DFT results

gas-phase reaction Ti(MeCp)Cl3 → Ti(MeCp)Cl2 + Cl
functional: CCSD(T)//PBE0-D3(BJ)
bond dissociation energy at 298 K (as an enthalpy): 357.8 kJ mol⁻¹

gas-phase reaction Bi(OMe)3 → Bi(OMe)2 + OMe
functional: r2SCAN-D4//PBE0-D3(BJ)
remark: not checked against measurements
bond dissociation energy at 298 K (as an enthalpy): 255.3 kJ mol⁻¹

gas-phase reaction CuCl(OH2) → CuCl + H2O
functional: ωB97M-V//PBE0-D3(BJ)
remark: this method missed its lab check
bond dissociation energy at 298 K (as an enthalpy): 111.1 kJ mol⁻¹
free energy change ΔG for the reaction at 298 K, 1 bar: 74 kJ mol⁻¹
free energy change ΔG for the reaction at 500 K, 1 bar: 49 kJ mol⁻¹
free energy change ΔG for the reaction at 700 K, 1 bar: 24 kJ mol⁻¹

gas-phase reaction ReH(CO)5 → Re(CO)5 + H
functional: ωB97M-V//PBE0-D3(BJ)
remark: not checked against measurements
bond dissociation energy at 298 K (as an enthalpy): 314.6 kJ mol⁻¹
free energy change ΔG for the reaction at 298 K, 1 bar: 280 kJ mol⁻¹
free energy change ΔG for the reaction at 500 K, 1 bar: 256 kJ mol⁻¹
free energy change ΔG for the reaction at 700 K, 1 bar: 232 kJ mol⁻¹